With DFT (r2SCAN), we obtain for iron interstitial migration in bixbyite In2O3 (path: the lowest for long-range travel, charge +3) (remark: the supercell may bias an open shell's anisotropy; not checked against measurements) a lowest principal component of the activation elastic dipole tensor, transition state minus the orientation average of the ground state (positive if the crystal expands) of -2.0 eV, a middle eigenvalue of ΔP = P_saddle − ⟨P_ground state⟩, with ⟨ ⟩ the average over orientations (positive for lattice expansion) of 9.2 eV and a largest principal value of the saddle-point elastic dipole tensor relative to the orientationally averaged ground-state dipole tensor (positive for lattice expansion) of 12.3 eV.

Calculations on C migration by the vacancy mechanism in wurtzite AlN (P63mc) (path: the lowest for long-range travel within one plane, on N's site, paired with a vacancy of N, charge +2) with DFT (r2SCAN) (remark: a rival form or path lies close; not checked against measurements) yield a lowest principal component of the activation elastic dipole tensor, transition state minus the orientation average of the ground state (positive if the crystal expands) of -8.0 eV, a middle eigenvalue of ΔP = P_saddle − ⟨P_ground state⟩, with ⟨ ⟩ the average over orientations (positive for lattice expansion) of 0.8 eV and a largest principal value of the saddle-point elastic dipole tensor relative to the orientationally averaged ground-state dipole tensor (positive for lattice expansion) of 14.3 eV.

Calculations on diffusion of gallium-site beryllium via gallium vacancies in GaN (path: the lowest for long-range travel within one plane, charge -4) with DFT (r2SCAN) (remark: the pair may not be bound; a rival form or path lies close; not checked against measurements) yield a lowest principal component of the activation elastic dipole tensor, transition state minus the orientation average of the ground state (positive if the crystal expands) of 3.3 eV, a middle eigenvalue of ΔP = P_saddle − ⟨P_ground state⟩, with ⟨ ⟩ the average over orientations (positive for lattice expansion) of 7.9 eV and a largest principal value of the saddle-point elastic dipole tensor relative to the orientationally averaged ground-state dipole tensor (positive for lattice expansion) of 10.9 eV.

Calculations on As migration by the vacancy mechanism in 4H-SiC (P63mc) (path: the lowest for long-range travel within one plane, on Si's site, paired with a vacancy of Si, charge -2) with DD-r2SCAN (remark: a rival form or path lies close; the supercell may bias an open shell's anisotropy; not checked against measurements) yield a lowest principal component of the activation elastic dipole tensor, transition state minus the orientation average of the ground state (positive if the crystal expands) of -15.4 eV, a middle eigenvalue of ΔP = P_saddle − ⟨P_ground state⟩, with ⟨ ⟩ the average over orientations (positive for lattice expansion) of -5.6 eV and a largest principal value of the saddle-point elastic dipole tensor relative to the orientationally averaged ground-state dipole tensor (positive for lattice expansion) of 12.6 eV.

With DFT (PBEsol), we obtain for In migration by the vacancy mechanism in BN (F-43m) (path: the lowest for long-range travel, on B's site, paired with a vacancy of B, charge -3) (remark: a rival form or path lies close; not checked against measurements) a lowest principal component of the activation elastic dipole tensor, transition state minus the orientation average of the ground state (positive if the crystal expands) of -11.3 eV, a middle eigenvalue of ΔP = P_saddle − ⟨P_ground state⟩, with ⟨ ⟩ the average over orientations (positive for lattice expansion) of -2.8 eV and a largest principal value of the saddle-point elastic dipole tensor relative to the orientationally averaged ground-state dipole tensor (positive for lattice expansion) of 16.5 eV.

Calculations on Ga migration by the vacancy mechanism in Rh (Fm-3m) (path: the lowest for long-range travel, on Rh's site, paired with a vacancy of Rh) with DFT (r2SCAN) (remark: the same calculation in PBEsol missed its lab check) yield a lowest principal component of the activation elastic dipole tensor, transition state minus the orientation average of the ground state (positive if the crystal expands) of 0.4 eV, a middle eigenvalue of ΔP = P_saddle − ⟨P_ground state⟩, with ⟨ ⟩ the average over orientations (positive for lattice expansion) of 0.6 eV and a largest principal value of the saddle-point elastic dipole tensor relative to the orientationally averaged ground-state dipole tensor (positive for lattice expansion) of 11.0 eV.

With hybrid DFT (HSE06), we obtain for nitrogen interstitial migration in monoclinic ZrO2 (path: the lowest for long-range travel within one plane, charge +3) (remark: not checked against measurements) a lowest principal component of the activation elastic dipole tensor, transition state minus the orientation average of the ground state (positive if the crystal expands) of 0.3 eV, a middle eigenvalue of ΔP = P_saddle − ⟨P_ground state⟩, with ⟨ ⟩ the average over orientations (positive for lattice expansion) of 5.4 eV and a largest principal value of the saddle-point elastic dipole tensor relative to the orientationally averaged ground-state dipole tensor (positive for lattice expansion) of 14.4 eV.

Calculations on diffusion of tungsten-site zinc via tungsten vacancies in W (path: the lowest for long-range travel) with RPBE (remark: the same calculation in PBEsol missed its lab check) yield a lowest principal component of the activation elastic dipole tensor, transition state minus the orientation average of the ground state (positive if the crystal expands) of -2.9 eV, a middle eigenvalue of ΔP = P_saddle − ⟨P_ground state⟩, with ⟨ ⟩ the average over orientations (positive for lattice expansion) of 3.8 eV and a largest principal value of the saddle-point elastic dipole tensor relative to the orientationally averaged ground-state dipole tensor (positive for lattice expansion) of 5.2 eV.

Calculations on potassium interstitial migration in cubic diamond (C) (path: the lowest for long-range travel, charge +1) with DD-r2SCAN (remark: the same calculation in r2SCAN missed its lab check) yield a lowest principal component of the activation elastic dipole tensor, transition state minus the orientation average of the ground state (positive if the crystal expands) of -31.8 eV, a middle eigenvalue of ΔP = P_saddle − ⟨P_ground state⟩, with ⟨ ⟩ the average over orientations (positive for lattice expansion) of -26.6 eV and a largest principal value of the saddle-point elastic dipole tensor relative to the orientationally averaged ground-state dipole tensor (positive for lattice expansion) of 76.4 eV.

With DFT (r2SCAN), we obtain for arsenic interstitial migration in Ge (path: the lowest for long-range travel, charge +1) (remark: a rival form or path lies close; this method missed its lab check) a lowest principal component of the activation elastic dipole tensor, transition state minus the orientation average of the ground state (positive if the crystal expands) of -10.1 eV, a middle eigenvalue of ΔP = P_saddle − ⟨P_ground state⟩, with ⟨ ⟩ the average over orientations (positive for lattice expansion) of -0.9 eV and a largest principal value of the saddle-point elastic dipole tensor relative to the orientationally averaged ground-state dipole tensor (positive for lattice expansion) of 7.0 eV.

With hybrid DFT (HSE06), we obtain for sulfur interstitial migration in ZnGaInO4 (P2/m) (with its cations ordered, path: the lowest for long-range travel along one line, charge +2) (remark: a rival form or path lies close; not checked against measurements) a lowest principal component of the activation elastic dipole tensor, transition state minus the orientation average of the ground state (positive if the crystal expands) of -3.5 eV, a middle eigenvalue of ΔP = P_saddle − ⟨P_ground state⟩, with ⟨ ⟩ the average over orientations (positive for lattice expansion) of 2.0 eV and a largest principal value of the saddle-point elastic dipole tensor relative to the orientationally averaged ground-state dipole tensor (positive for lattice expansion) of 11.0 eV.

With DFT (PBEsol), we obtain for hydrogen interstitial migration in monoclinic Ga2O3 (path: the lowest for long-range travel along one line, charge +1) (remark: not checked against measurements) a lowest principal component of the activation elastic dipole tensor, transition state minus the orientation average of the ground state (positive if the crystal expands) of -7.2 eV, a middle eigenvalue of ΔP = P_saddle − ⟨P_ground state⟩, with ⟨ ⟩ the average over orientations (positive for lattice expansion) of -1.8 eV and a largest principal value of the saddle-point elastic dipole tensor relative to the orientationally averaged ground-state dipole tensor (positive for lattice expansion) of 1.0 eV.

Calculations on Ti migration by the vacancy mechanism in fluorite-type CoSi2 (Fm-3m) (path: the lowest for long-range travel, on Co's site, paired with a vacancy of Co) with DFT (PBEsol) (remark: not checked against measurements) yield a lowest principal component of the activation elastic dipole tensor, transition state minus the orientation average of the ground state (positive if the crystal expands) of -0.3 eV, a middle eigenvalue of ΔP = P_saddle − ⟨P_ground state⟩, with ⟨ ⟩ the average over orientations (positive for lattice expansion) of 9.5 eV and a largest principal value of the saddle-point elastic dipole tensor relative to the orientationally averaged ground-state dipole tensor (positive for lattice expansion) of 13.3 eV.

With DFT (PBEsol), we obtain for cobalt interstitial migration in monoclinic HfO2 (P21/c) (path: the lowest for long-range travel along one line, charge +2) (remark: a change of spin could lower the barrier; a rival form or path lies close; the supercell may bias an open shell's anisotropy; not checked against measurements) a lowest principal component of the activation elastic dipole tensor, transition state minus the orientation average of the ground state (positive if the crystal expands) of -0.6 eV, a middle eigenvalue of ΔP = P_saddle − ⟨P_ground state⟩, with ⟨ ⟩ the average over orientations (positive for lattice expansion) of 8.4 eV and a largest principal value of the saddle-point elastic dipole tensor relative to the orientationally averaged ground-state dipole tensor (positive for lattice expansion) of 16.2 eV.

With RPBE, we obtain for hydrogen interstitial migration in hcp Co (P63/mmc) (path: the lowest for long-range travel) (remark: a rival form or path lies close; this method missed its lab check) a lowest principal component of the activation elastic dipole tensor, transition state minus the orientation average of the ground state (positive if the crystal expands) of -0.3 eV, a middle eigenvalue of ΔP = P_saddle − ⟨P_ground state⟩, with ⟨ ⟩ the average over orientations (positive for lattice expansion) of 2.0 eV and a largest principal value of the saddle-point elastic dipole tensor relative to the orientationally averaged ground-state dipole tensor (positive for lattice expansion) of 2.7 eV.